formula & symmetry & method & result \\
\hline
Sc6MgRh5 & Immm, No. 71 & r²SCAN & nearest neighbours (Sc–Rh) 2.76 Å; nearest neighbours (Sc–Mg) 2.87 Å \\
NaSrSmCl6 & P-31c, No. 163 & r2SCAN+rVV10 & nearest neighbours (Sm–Cl) 2.70 Å; nearest neighbours (Na–Cl) 2.76 Å; nearest neighbours (Sr–Cl) 2.90 Å \\
CsK2ReO4 & I-4 & r²SCAN & nearest neighbours (Re–O) 1.82 Å; nearest neighbours (K–O) 2.69 Å; nearest neighbours (Cs–O) 2.98 Å \\
PtPBr2 & Cm, No. 8 & r2SCAN+rVV10 & nearest neighbours (P–Br) 2.19 Å; nearest neighbours (Pt–P) 2.29 Å; nearest neighbours (Pt–Br) 2.65 Å \\
HSCl7 & P-1, No. 2 & r2SCAN+rVV10 & nearest neighbours (H–Cl) 1.35 Å; nearest neighbours (S–Cl) 2.01 Å; nearest neighbours (Cl–Cl) 2.15 Å \\
HgNp2Br6 & P-31m, No. 162 & r2SCAN+rVV10 & nearest neighbours (Np–Br) 2.90 Å; nearest neighbours (Hg–Br) 3.54 Å \\
C18H6Mg3O12 & R-3, No. 148 & r2SCAN+rVV10 & nearest neighbours (H–C) 1.09 Å; nearest neighbours (C–O) 1.24 Å; nearest neighbours (C–C) 1.39 Å; nearest neighbours (Mg–O) 1.98 Å \\
InTiTe2 & R3m, No. 160 & r2SCAN+rVV10 & nearest neighbours (Ti–Te) 2.81 Å; nearest neighbours (In–Te) 3.30 Å \\
RuTa3S6 & P6322 & r²SCAN & nearest neighbours (Ru–S) 2.39 Å; nearest neighbours (Ta–S) 2.46 Å \\
C10H17Cl3CuN4O & P-1, No. 2 & r2SCAN+rVV10 & nearest neighbours (H–O) 0.97 Å; nearest neighbours (N–H) 1.02 Å; nearest neighbours (H–C) 1.09 Å; nearest neighbours (N–C) 1.33 Å; nearest neighbours (C–C) 1.39 Å; nearest neighbours (N–Cu) 1.96 Å \\
La5Zn4Al & P4/mmm, No. 123 & r²SCAN & nearest neighbours (La–Zn) 3.24 Å; nearest neighbours (La–Al) 3.30 Å \\
ZrV3B4 & Pmm2, No. 25 & r²SCAN & nearest neighbours (B–B) 1.75 Å; nearest neighbours (V–B) 2.21 Å; nearest neighbours (Zr–B) 2.44 Å \\
Ba3SrIn & C2/m, No. 12 & r²SCAN & nearest neighbours (Ba–In) 3.55 Å; nearest neighbours (Sr–Sr) 4.19 Å \\
Ba2CeSnS6 & P2_1/c, No. 14 & r2SCAN+rVV10 & nearest neighbours (Sn–S) 2.54 Å; nearest neighbours (Ce–S) 2.67 Å; nearest neighbours (Ba–S) 3.17 Å \\
SrPd2Sn & Pnma, No. 62 & r²SCAN & nearest neighbours (Pd–Sn) 2.69 Å; nearest neighbours (Sr–Pd) 3.10 Å \\
ZrSnCl6 & R-3, No. 148 & r2SCAN+rVV10 & nearest neighbours (Zr–Cl) 2.47 Å; nearest neighbours (Sn–Cl) 2.83 Å \\
FeNi3 & Cmmm, No. 65 & r²SCAN & nearest neighbours (Fe–Ni) 2.47 Å; nearest neighbours (Ni–Ni) 2.47 Å \\
SrInIO6 & P-31c, No. 163 & r²SCAN & nearest neighbours (I–O) 1.89 Å; nearest neighbours (In–O) 2.17 Å; nearest neighbours (Sr–O) 2.54 Å \\
Tl3UGe2Te6 & C2/m & r2SCAN+rVV10 & nearest neighbours (Ge–Te) 2.99 Å; nearest neighbours (U–Te) 2.99 Å; nearest neighbours (Tl–Te) 3.39 Å \\
Th2CoC & Cmcm, No. 63 & r²SCAN & nearest neighbours (Th–C) 2.59 Å; nearest neighbours (Co–Co) 2.67 Å \\
Mo2OsB2 & Pnnm, No. 58 & r²SCAN & nearest neighbours (B–B) 1.86 Å; nearest neighbours (Os–B) 2.17 Å; nearest neighbours (Mo–B) 2.29 Å \\
LiNbO3 & P4mm, No. 99 & r²SCAN & nearest neighbours (Nb–O) 1.78 Å; nearest neighbours (Li–O) 2.08 Å \\
Sr2CaCu6(BO3)6 & C2, No. 5 & r2SCAN+U & nearest neighbours (B–O) 1.36 Å; nearest neighbours (Cu–O) 1.92 Å; nearest neighbours (Ca–O) 2.48 Å; nearest neighbours (Sr–O) 2.57 Å \\
SrPt3O6 & Cmmm & r²SCAN & nearest neighbours (Pt–O) 2.00 Å; nearest neighbours (Sr–O) 2.41 Å \\